Simulation summary

| compound | space group | theory | ε′(633 nm) | imaginary part of the dielectric function at 633 nm |
|---|---|---|---|---|
| Y4Sb2AsS | P2/m | r²SCAN+rVV10 | 7.9 | 8.4 |
| monoclinic La₃Pt₇Si₄ | C2/m | DFT (r2SCAN) | 7.5 | 17 |
| orthorhombic SrMg₅Ge₃ | Cmcm | DFT (r2SCAN) | 23 | 24 |
| monoclinic BaLaAu₂ | P2₁/m | DFT (r2SCAN) | -5.6 | 11 |
| tetragonal Ti₅Ru₄Au | P4/mmm | DFT (r2SCAN) | 16 | 29 |
| tetragonal SrPt₂CuAl | I4̄m2 | DFT (r2SCAN) | -2.8 | 16 |
| AgMo₆Se₈ Chevrel phase | - | DFT (r2SCAN) | 16 | 10 |
| orthorhombic FePS | Pmn2₁ | DFT (r2SCAN) | 16 | 10 |
| SrPdSi2 | Cmcm | DFT (r2SCAN) | -2.8 | 9.7 |
| monoclinic Y₃Cu₂Ge₄ | C2/m | DFT (r2SCAN) | 2.8 | 19 |
| Ag6Au2Al | C2/m | DFT (r2SCAN) | -15 | 9.2 |
| rhombohedral LaZrSb₂ | R3̄m | r²SCAN+rVV10 | 6.7 | 12 |
| orthorhombic BaMgAs₂ | Fmm2 | r²SCAN+rVV10 | 7.4 | 2.9 |
| cubic Hf₃Ag | Pm3̄n | DFT (r2SCAN) | -13 | 27 |
| tetragonal Sc₂CuGa₂ | P4/mbm | DFT (r2SCAN) | -2.0 | 19 |
| hexagonal CaMgCu | P6̄2m | DFT (r2SCAN) | -13 | 6.6 |
| orthorhombic MgZrPt | Pnma | DFT (r2SCAN) | -5.0 | 20 |
| orthorhombic CaMgPtGa | Cmc2₁ | DFT (r2SCAN) | -9.9 | 11 |
| rhombohedral Mg₂Pd₃Ag₂ | R3̄m | DFT (r2SCAN) | -8.9 | 12 |
| hexagonal CaNi₂In₉ | P6/mmm | DFT (r2SCAN) | -18 | 25 |
| hexagonal YPt₂Ga₃ | P6/mmm | DFT (r2SCAN) | -2.3 | 12 |
| tetragonal La₅Mg₄Zn₄ | I4/m | DFT (r2SCAN) | -7.5 | 20 |
| orthorhombic BaSrAg₂ | Amm2 | DFT (r2SCAN) | -5.4 | 9.0 |
| tetragonal Ta₄Pt₅Zn | P4/mmm | DFT (r2SCAN) | -4.6 | 28 |
| Sr2Pd6AlSi | C2/m | DFT (r2SCAN) | 0.24 | 17 |
| BaLa2Ag | P4mm | DFT (r2SCAN) | -8.4 | 15 |
| tetragonal Mg₃Ag₁₂In | P4/mmm | DFT (r2SCAN) | -15 | 3.0 |
| monoclinic Pd₅Cu₂Au₄ | C2/m | DFT (r2SCAN) | -9.3 | 17 |
| tetragonal LaPdPtGa₂ | P4/nmm | DFT (r2SCAN) | -7.0 | 13 |
| orthorhombic MoCrMn | Imma | DFT (r2SCAN) | 5.6 | 37 |
| Au2SiSb | R-3m | DFT (r2SCAN) | -30 | 26 |
| Ti2IrTe6 | C2/m | r²SCAN+rVV10 | 6.5 | 14 |